[CCSD(T)//PBE0-D3(BJ)] gas-phase reaction Te(OiPr)2 + NH3 → Te(NH2)(OiPr) + iPrOH (remark: not checked against measurements): reaction enthalpy at 298 K = 14.5 kJ/mol